First-principles data

Within hybrid DFT (HSE06), the (010) facet of Cd3SSeTe (Cc, #9) (slab thickness = 11.3 Å) is found to have an ionization energy of 6.07 eV.